Calculated properties

Bis(ethylcyclopentadienyl)ruthenium adsorbed on a full inhibitor layer of 1,3-diisopropylimidazol-2-ylidene (bound by IiPr → C9H15N2* + ½ H2; 1.7 per nm²) on TiN (100), bare (1.78 nm² cell) was studied in optB88-vdW//r2SCAN+rVV10 (remark: not checked against measurements), where its energy of molecular adsorption, with negative values meaning bound equals -1.16 eV.
The reaction LaCp3 → C15H14La* + H* (by C-H scission; LaCp3 = tris(cyclopentadienyl)lanthanum) at a full inhibitor layer of aniline (bound by aniline → C6H6N* + ½ H2; 2.7 per nm²) on bare (110) face of tungsten (1.48 nm² cell) was studied in r2SCAN+rVV10 (remark: an unconfirmed saddle; the inhibitors move aside, over an unknown barrier), where its length of the reacting C–H bond in the transition-state structure equals 1.54 Å, its length of the reacting H–W bond in the transition-state structure equals 1.77 Å and its length of the reacting C–W bond in the transition-state structure equals 2.20 Å.